First-principles data

| Crystal | Symmetry | Case | Functional | Remark | Result |
|---|---|---|---|---|---|
| O4ScTa | C2/c, monoclinic | -3.6% biaxial strain in the (001) plane | HSE06+BSE | - | ground-state direct-exciton binding energy 0.480 eV; lowest bright exciton energy 5.129 eV; refractive index at 589 nm including excitonic effects 2.309 |
| MgPbCdZnTe4 | P2/m | - | TASK | doubtful | electron effective mass 0.18 m₀ |
| Cs2KMoBr4F2 | I4/mmm | - | PBEsol | doubtful | harmonic mean of the directional hole effective masses 3.829 m₀ |
| Hg4Pb3S4Sn | P3m1, trigonal | - | HSE06 | doubtful: it relaxed to a cell whose proportions differ from the given one's by over 8% | volume 30 Å³/atom |
| Hf3ZrMo2N6 | P-6m2 | - | SCAN | - | DOS near E_F (about ±0.4 eV) 0.495 states/eV per atom |
| As2In3S | P-3m1, trigonal | - | PBEsol | without LO-TO splitting | highest-frequency Γ mode without LO–TO splitting 182 cm^-1 |
| AsBaO8PZr | Cm, monoclinic | - | DSH | - | calculated VBM–CBM gap 8.3 eV |
| ordered In0.25Ga0.25Al0.5Sb0.75As0.25 | Cm, monoclinic | - | PBEsol | doubtful | electron effective mass 0.05 m₀ |
| Si7C5 | P31m | - | LDA | - | average ε_∞ 9.119; direction-averaged n(0) 3.020 |
| B2CS | I-42d, tetragonal | - | LMBJ | - | harmonic mean of the directional hole effective masses 0.388 m₀ |
| SeV2 | P4/nmm, tetragonal | on the lattice of Ta2Se | HSE06+D3(BJ) | - | lowest q = 0 optical phonon frequency ν_opt (minus sign if imaginary) -233.0 cm^-1 |
| ordered In0.8Al0.2As0.8Sb0.2 | R3m, rhombohedral | - | r²SCAN | - | formation energy from the elements -0.4 eV atom⁻¹ |
| ordered As0.5P1.5Bi | Cm, monoclinic | - | rVV10 | - | formation energy from the elements 0.1 eV atom⁻¹ |
| La2O6PtZn | R-3, rhombohedral | - | PBEsol | - | Θ_D (elastic) 356.8 K |
| W2B | I4/mcm | +1.5% uniaxial strain along [100] | HSE06 | - | DOS near E_F (about ±0.2 eV) 0.431 states/eV per atom; total energy per atom referenced to zero strain 3.753 meV/atom; stress along the uniaxial loading direction (positive for tension) 6.703 GPa |
| BeSe2Zn | I-42d, tetragonal | - | HSE06 | - | calculated VBM–CBM gap 3.6 eV |